Computed values

O vacancy in the vicinity of the a-InGaZnO4/a-SiO2 interface (model no. 2), 4.4 Å into the amorphous InGaZnO4 from interface 2, at a site bonded to 1 Ga + 1 In + 1 Zn
functional: r2SCAN
remark: one site in one model; one charge is only metastable; the glass itself may hold the carrier; the defect moves or rebonds away from this site; not converged with the cell's size; a lower structure may be missing; the same calculation in HSE06 missed its lab check
transition level above valence band of amorphous InGaZnO4 (+2/0): 2.20 eV

H_i point defect near the interface of a-HfO2 on a-InGaZnO4, 5.2 Å into the amorphous HfO2 from interface 1, bonded to 1 O at charge +1, bonded to 2 Hf at charge -1
functional: HISS
remark: one site in one model; one charge is only metastable; not converged with the cell's size; the same calculation in HSE06 missed its lab check
transition level above valence band of amorphous InGaZnO4 (+1/-1): 4.80 eV

near-interfacial V_O defect with one N atom added, a-Al2O3 on a-InGaZnO4, 1.6 Å into the amorphous InGaZnO4 from interface 2
functional: HISS
remark: one site in one model; a metastable level in HSE06; includes a wider rearrangement of the stack; the same calculation in HSE06 missed its lab check
transition level above valence band of amorphous InGaZnO4 (+2/+1): 2.07 eV